Within LDA, cubic perovskite SrNbO₃ (Pm3̄m, #221) (-0.5% uniaxial strain parallel to [110]) (remark: without LO-TO splitting) is found to have a top zone-centre optical mode of 668 cm^-1.

Within PBE+D3(BJ), In5GaAsBi5 (Pmm2) is found to have an enthalpy of formation of 0.0 eV atom⁻¹.

Cs₂TiWBr₆ (P3̄m1, #164) was studied in PBE, where its ρ equals 4.992 g/cm3, its mean NN distance equals 2.869 Å, its cell parameter a equals 8.316 Å, its lattice constant c equals 5.427 Å and its average nearest-neighbor distance at the 2-coordinate Br site equals 2.681 Å.

A free-standing 2D crystal of ZrSn₃S₈ (under an in-plane biaxial strain of -1.2%) was studied in HSE06, where its calculated bandgap equals 1.6 eV.

Within revPBE, ordered Sc₀.₂₅Ga₀.₂₅Al₀.₅N (Pm, #6) is found to have a calculated minimum direct energy gap of 3.452 eV.

titanium orthosilicate (F4̄3m, #216) was studied in LAK, where its electron effective mass m* equals 3.92 mₑ.

cubic strontium stannate (Pm3̄m, #221) was studied in LDA, where its ρ equals 6.492 g/cm3, its mean NN distance equals 2.177 Å, its cell parameter a equals 4.022 Å and its average nearest-neighbor distance at the 12-coordinate Sr site equals 2.844 Å. In the lab, SrSnO3 (orthorhombic, Pnma) shows a density of 6.56 g/cm³ (powder, X-ray density).

Within PBE, NaLaAg₂Zn₂ (Cm, #8) is found to have a DOS near EF (about ±0.2 eV) of 0.621 states/eV per atom.